bare TiN(100), reaction C5H7O2* + H2O → Hacac + OH* at a full inhibitor layer of acetylacetone (enol) (bound by Hacac → C5H7O2* + ½ H2; 3.4 per nm²), 1.78 nm² cell, gas at 10 Pa / transition-state theory on r²SCAN+rVV10 (remark: this method missed its lab check on layers' densities and losses; no saddle was found) / log10 of the site-normalized net reaction rate in s⁻¹ at 150 °C, with competing channels neglected: -4.1 / log10 of the site-normalized net reaction rate in s⁻¹ at 250 °C, with competing channels neglected: -1.4 / log10 of the site-normalized net reaction rate in s⁻¹ at 350 °C, with competing channels neglected: 0.0 / log10 of the site-normalized net reaction rate in s⁻¹ at 450 °C, with competing channels neglected: 1.0
MoBr$_{4}$(ads) → MoBr$_{3}$(ads) + Br(ads) on Mo(110) at a Br precoverage of 5.3 nm⁻², in-plane cell area 1.12 nm² / optB88-vdW//rev-vdW-DF2 (remark: the same calculation in rev-vdW-DF2 missed its lab check on clean surfaces' barriers; it may split as it lands; the barrier may be too high, as the path starts above the reactants' lowest state; no saddle, and the path may rise further) / energy barrier of the proposed pathway from the adsorbed reactant: 0.51 eV